Simulation summary

formula, case, functional, remark, net growth per cycle of ruthenium at a deposition temperature of 100 °C [atoms/nm²]
"thermal ALD of Ru on Ru(0001) from Ru(hfac)2(CO)2, then NH3, then H2", "doses: 10 Pa for 2 s then 100 Pa for 10 s then 100 Pa for 10 s, with 5 s purges, hfac: hexafluoroacetylacetonate", a mean-field microkinetic model on r2SCAN+rVV10//rev-vdW-DF2 (worse than guessing on published processes), "this model missed its lab check; the model has no sink for the precursor's carbon, so any that stays limits growth; no growth of Ru, with solid C favoured; that may be false, as this functional puts deposition too far uphill", 0.0057